Simulation summary

| formula | case | functional | remark | lower limit of log10 of the uptake rate on Ru(0001) over that on SiO2 (150 °C) | lower limit of log10 of the uptake rate on Ru(0001) over that on SiO2 (250 °C) | lower limit of log10 of the uptake rate on Ru(0001) over that on SiO2 (350 °C) | upper limit of log10 of the uptake rate on Ru(0001) over that on SiO2 (150 °C) | upper limit of log10 of the uptake rate on Ru(0001) over that on SiO2 (250 °C) | upper limit of log10 of the uptake rate on Ru(0001) over that on SiO2 (350 °C) |
|---|---|---|---|---|---|---|---|---|---|
| Ru(0001) (clean) vs. a-SiO2 (4.1 OH nm⁻²) | initial uptake of RuO4 after the inhibitor iodoethane (100 Pa; a full layer wherever it stays), precursor at 10 Pa | transition-state theory on r²SCAN+rVV10 (no better than guessing on published processes) | this method missed its lab check on sticking probabilities; first steps on ideal surfaces, not a film's selectivity; one patch of a glass that a learned potential made; the limits are for a further step that takes 1 s or no time; the slab has a lower form; this approach missed its lab check on selectivity; uptake on Ru(0001) may be too high | 11.3 | 10.0 | 9.1 | 23.4 | 22.0 | 21.1 |